| formula | system | method | remark | binding energy of occupied level 8 (counted from the highest, with levels of like energy grouped) [eV] | binding energy of occupied level 9 (counted from the highest, with levels of like energy grouped) [eV] | binding energy of occupied level 10 (counted from the highest, with levels of like energy grouped) [eV] | binding energy of occupied level 11 (counted from the highest, with levels of like energy grouped) [eV] | binding energy of occupied level 12 (counted from the highest, with levels of like energy grouped) [eV] | binding energy of occupied level 13 (counted from the highest, with levels of like energy grouped) [eV] |
|---|---|---|---|---|---|---|---|---|---|
| gaseous ZnCl(NiPr2) | name: chloro(diisopropylamido)zinc | G0W0@ωB97X-D3(BJ)//ωB97X-D3(BJ) | not checked against measurements | 12.9 | 14.0 | 14.1 | 14.4 | 14.8 | 15.4 |
| gaseous ZnEt(NEtMe) | name: ethyl(ethylmethylamido)zinc | G0W0@ωB97X-D3(BJ)//ωB97X-D3(BJ) | not checked against measurements | 13.3 | 14.2 | 14.3 | 14.8 | 14.8 | 15.2 |